{"compound": "reaction MoH2(EtCp)2(g) + 14 H2O2(g) → Mo(s) + 14 CO2(g) + 24 H2(g)", "method": "rev-vdW-DF2", "remark": "this method missed its lab check, putting depositions too far uphill", "electronic energy change of the reaction, ΔE [eV]": -34.37, "Gibbs reaction energy at 200 °C, all gases at 1 bar each [eV]": -51.77, "Gibbs reaction energy at 300 °C, all gases at 1 bar each [eV]": -54.47, "Gibbs reaction energy at 400 °C, all gases at 1 bar each [eV]": -57.21}